Simulation summary

| compound | symmetry | system | functional | remark | result |
|---|---|---|---|---|---|
| GaLiO₈Rh₄ | No. 216 | neutral antisite Rh on the Ga sublattice (RhGa), 56-atom cell | rev-vdW-DF2 | - | total spin moment per cell 2 μ_B; largest on-site spin moment 1.430 μ_B |
| Cu2CoSiO5 | C2/m | neutral Si-on-Co antisite, 36-atom cell | vdW-DF2 | doubtful: the moment doesn't fit the electron count, so bands are partly filled on this k-mesh | total spin moment per cell 13.13 μ_B; largest on-site spin moment 2.578 μ_B |
| MgO₆WZn₂ | No. 146 | neutral W-site vacancy (VW), 40-atom cell | PBEsol | - | total spin moment per cell 6 μ_B; largest on-site spin moment 0.616 μ_B |
| Bi₆MoO₁₂ | No. 148 | P dopant on an O site (PO) (next to 2 Bi), 1 in 24 | LDA | - | total spin moment per cell 1 μ_B; largest on-site spin moment 0.569 μ_B |
| calcium fluoride (CaF₂) | No. 225 | Er dopant on a Ca site (ErCa), 1 in 8 | r²SCAN | - | total spin moment per cell 2.073 μ_B; largest on-site spin moment 2.165 μ_B |
| Sr2ZrPbO6 | P21/c | La substituting for Zr, 1 in 4 | PBEsol | - | total spin moment per cell 1 μ_B; largest on-site spin moment 0.099 μ_B |
| SrMnF6 | R-3m | O substituting for F, 1 in 24 | r²SCAN+rVV10 | doubtful | total spin moment per cell 11 μ_B; largest on-site spin moment 2.558 μ_B |
| Ge₃Ti₅ | No. 193 | Fe dopant on a Ti site (FeTi) (8-fold site), 1 in 20 | TM | doubtful | total spin moment per cell 2.765 μ_B |
| manganese aluminum (MnAl) | No. 221 | Ti dopant on a Mn site (TiMn), 1 in 16 | r²SCAN | doubtful | total spin moment per cell 50.09 μ_B |
| ordered Mg₀.₂₅Zn₀.₇₅S₀.₈₇₅Se₀.₁₂₅ | No. 6 | P dopant on a S site (PS) (site 1 of 7), 1 in 14 | PBEsol | doubtful | total spin moment per cell 0.333 μ_B; largest on-site spin moment 0.119 μ_B |
| Ru2Ge3 | P-4c2 | W substituting for Ru (site 1 of 3), 1 in 16 | r²SCAN+D3(BJ)-ATM | - | total spin moment per cell 1.926 μ_B; largest on-site spin moment 0.724 μ_B |
| InGaSTe | P-6m2 | P substituting for Te, 1 in 8 | HSE06+D3(BJ) | doubtful | total spin moment per cell 0.000 μ_B; largest on-site spin moment 0.102 μ_B |
| tetragonal strontium hafnate | No. 140 | W dopant on a Hf site (WHf), 1 in 6 | v2-sregTM | - | total spin moment per cell 2.045 μ_B; largest on-site spin moment 1.341 μ_B |
| 2H-barium nickelate | No. 194 | Rh dopant on a Ni site (RhNi), 1 in 6 | r²SCAN | - | total spin moment per cell 1 μ_B; largest on-site spin moment 0.609 μ_B |
| Al₃GaIn₃P₇ | No. 8 | neutral P-site vacancy (VP) (site 7 of 7), 42-atom cell | SOGGA | doubtful: the moment doesn't fit the electron count, so bands are partly filled on this k-mesh | total spin moment per cell 0.625 μ_B; largest on-site spin moment 0.053 μ_B |
| chalcopyrite copper aluminum diselenide | - | Mn dopant on an Al site (MnAl), 1 in 8 | r²SCAN+rVV10 | - | total spin moment per cell 4.015 μ_B; largest on-site spin moment 4.220 μ_B |